Task: estimate the ωB97M-V//r²SCAN+rVV10 result for the reaction HfBr2* + 2 Cl* → Hf vacancy + HfCl2Br2(g) at a top Hf atom (originally bonded to 4 O and 3 Cl) on chlorinated monoclinic HfO2(-111), with 9.2 Cl per nm² (1.31 nm² cell) (remark: not checked against measurements; includes the strain of a crowded layer; may include a rearrangement of the surface).
Answer: desorption energy of the etching product 1.76 eV

Task: estimate the rev-vdW-DF2//r²SCAN+rVV10 result for the reaction Hf(OiPr)* + 3 F* → Hf vacancy + HfF3(OiPr)(g) at a top Hf atom (originally bonded to 6 F) on (100) facet of HfF<sub>4</sub> (1.52 nm² cell) (remark: not checked against measurements).
Answer: desorption energy of the etching product 3.16 eV

Q: What does RPBE//r²SCAN+rVV10 give for the reaction AlBr3* → Al vacancy + AlBr3(g) at a top Al atom (originally bonded to 2 O and 2 F) on amorphous-phase Al<sub>2</sub>O<sub>3</sub>, θ(F) = 7.2 nm⁻² (1.11 nm² cell) (remark: not checked against measurements; a state may be metastable; one patch of a glass that a learned potential made; the surface is metastable, as it has a lower form)?
A: The desorption energy of the etching product is 0.42 eV.

Task: estimate the HSE06-D3(BJ)//r²SCAN+rVV10 result for the reaction AlBr* + 2 F* → AlF2Br(g) at the added Al atom (originally bonded to 5 F) on α-AlF<sub>3</sub>(01-12) + 1 AlF<sub>3</sub> (1.92 nm² cell) (remark: not checked against measurements).
Answer: desorption energy of the etching product 3.10 eV